DFT results

r²SCAN gives Sr3CuZn3 (space group No. 44) a bulk modulus of 30 GPa. BEEF-vdW, on RPBE's structures predicts that a (0001) slab of tricopper silicide (space group No. 194) has an adsorption energy of S by BEEF-vdW of -1.16 eV. r²SCAN predicts that a (10-14) slab of AgScSe2 (space group No. 160) (remark: may be polar) has a surface energy of 0.47 J/m². HSE gives Sr4Ru2O9 (space group P321) a calculated band gap of 2.74 eV. HSE predicts that Na2TiP2 (space group No. 72) has a calculated least direct gap of 1.02 eV. r²SCAN gives ZrTi2Ge (space group No. 86) (non-spin-polarized) a volume of 18.3 Å³ per atom. r²SCAN+rVV10 gives ZnGeBiAs (space group No. 160) a volume of 27.0 Å³ per atom. r²SCAN predicts that Pd6Au2Al (space group P42/mnm) has a magnetic moment of 0.00 μB per atom. r²SCAN predicts that NiCo8Rh15S32 (space group R-3m) has a formation energy of -0.60 eV per atom. r²SCAN predicts that CeAsS (space group No. 62) has a density of 5.94 g/cm³, an energy above competing phases of -93 meV/atom, a cohesive energy of 5.09 eV/atom and a states at Fermi level of 0.21 per eV per atom. r²SCAN gives Sc11Pt4Al9 (space group Cmmm) an elongation of the equilibrium shape of 1.01, a flatness of the equilibrium shape of 1.085, a share of the equilibrium shape on its main form of face of 19 %, a mean surface energy of the equilibrium shape of 1.50 J/m², a formation energy of a 5 nm particle of -0.604 eV per atom and a sphericity of the equilibrium shape of 0.96. r²SCAN gives the (211) surface of La16SnSi11 (space group P-4) a surface energy of 0.98 J/m².